Simulation summary

Compound, Space group, Case, Theory, Result
CaNi4O8, #166, -, r²SCAN, elongation of the equilibrium morphology 1; flatness of the equilibrium crystal habit 1.178; weighted surface energy of the Wulff shape 0.97 J/m^2; energy of formation for a particle 5 nanometres in size -1.288 eV/atom
CsPb2I5, #140, -, "r²SCAN+rVV10 (on a learned potential's structures, which DFT didn't relax again where its forces were small, with any size correction from that potential's own relaxations)", migration energy for vacancy-mediated I diffusion along the most favorable pathway 0.41 eV
PbGeS2(110) surface, #26, -, r²SCAN+rVV10, E_vac − E_VBM 4.88 eV
Ba3Sn2O7, #139, start: r²SCAN, GW (G0W0@r²SCAN), theoretical energy gap 4.06 eV
KCd2Sb2, #129, point defect V_Cd^{0}, r²SCAN+rVV10, change in total cell magnetization due to one vacancy 0.00 Bohr magnetons
Fe2Co3Si, #164, -, r²SCAN, density 7.86 g/cm^3; signed distance to the hull of all other phases (positive above) 15 meV/atom; E_coh 5.02 eV/atom; N(E_F) 0.22 per eV per atom
Sc4SiTe3, #13, -, r²SCAN+rVV10, net magnetic moment μ 0.00 Bohr magnetons per atom
Sr2Ca(PO4)2, R-3m, -, HSE06, theoretical E_g^dir 7.58 eV; theoretical E_gap with SO coupling 7.40 eV